pristine Co(0001), surface Co atom (bonded to 9 Co, and to 2 C of the adsorbate; 0.1 Å above the adsorbate-free surface's top heavy atom) beside intact adsorbed aniline, coverage 1.19 per nm² by r2SCAN ΔSCF on r2SCAN+rVV10 geometries (remark: its lab check passed, but had no case like this; its calibration, in a metal, may not carry over; about the mean of a spin-split line) → core-level Co 2p3/2 binding energy (from the Fermi level, calibrated to one measured line) 778.34 eV